crystal	symmetry	method	result
triclinic C12H10Cl2N2	P-1	r²SCAN+rVV10	b-axis electron effective mass 2.8 mₑ; electron mass 13° off the c-axis 43 mₑ
trigonal ordered Cs0.5Li0.5FeI4	P-3	r²SCAN+U+rVV10	effective mass of conduction electrons within the a–b plane 8.7 mₑ; c-axis electron effective mass 30 mₑ